DFT results

HSE06 gives YAu5 [F-43m] a density of states within about 0.4 eV of the Fermi level of 0.446 states/eV per atom.

TM predicts that a neutral O interstitial in Cd4Zn2S3Te3 [P3m1] (36-atom cell) has a calculated widest gap near the Fermi level of 0.655 eV and a calculated gap between filled and empty levels of 0.655 eV.